Calculated properties

According to r²SCAN, CsAcSeTe in R3m, No. 160 (-0.8% strain applied along the [0001] axis) has a calculated band-gap energy of 2.34 eV.

According to PET-MAD-S 1.6 (machine-learned potential), Hf$_{2}$PdN in P6$_{3}$/mmc, No. 194 has an enthalpy of formation of -1.18 eV per atom.

At the rev-vdW-DF2 level, W$_{2}$SnMoS$_{8}$ in P3m1, No. 156 (remark: doubtful: it includes the strain energy of another functional's geometry) shows an enthalpy of formation of -0.71 eV per atom.

According to HSE06+BSE, Ca$_{2}$LaTaO$_{6}$ in R$\bar{3}$, No. 148 (+1.6% (0001) biaxial strain, out-of-plane dimension fixed) (remark: doubtful) has a binding energy of the first direct exciton of 0.785 eV, a first bright exciton energy E$_{X}$ of 4.548 eV and an index of refraction at 589 nm (excitons included) of 2.152.

At the HSE06 level, Y$_{2}$CS in P6$_{3}$/mmc, No. 194 shows a calculated band-gap energy of 0.67 eV.

According to PBEsol, AgGaPH in P3m1, No. 156 (in the KGaPH lattice) (remark: doubtful) has a static relative permittivity of 38.0.

According to CAM-B3LYP, NiCuC$_{4}$N$_{4}$ in Cmcm, No. 63 has a net spin moment of 0.10 μ_B/atom.

According to vdW-DF2, Ag2GeTe2S in Cmc21 has an enthalpy of formation of -0.14 eV per atom.

At the PET-OMAD-S (machine-learned potential) level, BaSrAlNbO$_{6}$ in F$\bar{4}$3m, No. 216 shows a bulk modulus B of 169 GPa.

According to LDA, Ag$_{2}$SnS$_{2}$Te in Imm2, No. 44 (remark: doubtful: it includes the strain energy of another functional's geometry) has an enthalpy of formation of -0.18 eV per atom.

According to PBEsol, Ag$_{3}$Cd$_{2}$BiO$_{6}$ in C2/m, No. 12 has a calculated band-gap energy of 0.00 eV.

At the SCAN+rVV10 level, Cr2FeAl in Pmmm (+1.2% biaxial strain in the (001) plane) (remark: doubtful) shows an atomic volume of 12.4 Å³ per atom.

At the rigid-ion Morse (force field) level, CaSnO$_{3}$ in R$\bar{3}$, No. 148 (+1% (0001) biaxial strain) shows an E(ε) − E(0) of 2.263 meV atom⁻¹ and a mean in-plane stress (negative in compression) of 2.683 GPa.

According to SCAN0, LuSeF in P4/nmm, No. 129 (in the LaSeF lattice) has a calculated E$_{g}$^dir of 3.471 eV.

At the MS-PBEl level, La$_{2}$Ru$_{2}$GeSi in P4mm, No. 99 (at 8 GPa) shows a calculated band-gap energy of 0.00 eV.

According to PBEsol, K$_{2}$Mg$_{2}$PSb in P4mm, No. 99 has an enthalpy of formation of -0.60 eV per atom.